DFT results

r2SCAN+rVV10 gives a C atom (in C2H6Al; bonded to 3 H and Al, and to Al of the surface) of reacted AlMe2Cl (split into C2H6Al (on Al and O) and Cl (on Al)) on pristine surface of amorphous Al2O3 (surface coverage 0.90 nm⁻²) (remark: one small patch, and a learned potential made the glass; other products may be lower) a shortest C-H bond distance of 1.09 angstrom, a longest C-H bond distance of 1.10 angstrom, a length of the C–Al bond of 2.07 angstrom, an adsorbate–surface C–Al bond length of 2.18 angstrom and a z − z(top heavy atom of the adsorbate-free surface) of 1.5 angstrom. r2SCAN+rVV10 predicts that a C atom (in C6H17HfN2O2; bonded to 3 H and N; one of 2 alike) of the adsorbed product of the step O-Hf(NEtMe)3* + H2O2 → O-Hf(NEtMe)2(OOH)* + HNEtMe (earlier: Hf(NEtMe)4 binds at O-H and loses NEtMe as HNEtMe) on α-cristobalite SiO2(101) with 4.9 single silanols per nm² (coverage 0.61 per nm²) (remark: the product may have lower forms) has a shortest C-H bond distance of 1.09 angstrom, a longest C-H bond distance of 1.10 angstrom, a length of the C–N bond of 1.45 angstrom and a z − z(top heavy atom of the adsorbate-free surface) of 3.8 angstrom. r2SCAN+rVV10 gives a C atom (bonded to 3 H and N; one of 8 alike) of intact adsorbed Mo(NMe2)4 on bare (0001)-oriented ruthenium surface (surface coverage 0.99 nm⁻²) a shortest C-H bond distance of 1.09 angstrom, a longest C-H bond distance of 1.11 angstrom, a length of the C–N bond of 1.47 angstrom and a z − z(top heavy atom of the adsorbate-free surface) of 2.9 angstrom. r2SCAN+rVV10 predicts that a C atom (bonded to 2 H and 2 C; one of 2 alike) of intact adsorbed tricarbonyl(1,3-cyclohexadiene)ruthenium on TiN(100) (clean surface) (surface coverage 0.86 nm⁻²) has a shortest C-H bond distance of 1.09 angstrom, a longest C-H bond distance of 1.10 angstrom, a min. C-C bond distance of 1.51 angstrom, a largest bonded C–C distance of 1.53 angstrom and a z − z(top heavy atom of the adsorbate-free surface) of 4.9 angstrom.